Computed values

DFT (PBEsol) predicts that a neutral Ge vacancy (site 4 of 4) in Ge₂Si₅ (Cm, no. 8) (42-atom supercell, Si-rich conditions) has a defect formation enthalpy ΔH_f of 3.19 eV.
DFT-LDA gives a neutral Al vacancy (next to 4 As) in Al₃As₂Sb (P3m1, no. 156) (24 atoms per supercell, pure elements as reference) (remark: doubtful) a defect formation enthalpy ΔH_f of 3.61 eV.
r2SCAN+rVV10 gives a neutral Hf-on-Ga antisite in HfAgGa2 (P4/mmm) (32-atom cell, from the pure elements) (remark: doubtful: it includes the strain energy of another functional's geometry) a defect formation enthalpy ΔH_f of 0.93 eV.
DFT (PBE) gives a neutral P vacancy (next to 3 Al and 1 Ga) in Ga₂AlP₃ (P3m1, no. 156) (24 atoms per supercell, pure elements as reference) a defect formation enthalpy ΔH_f of 3.85 eV.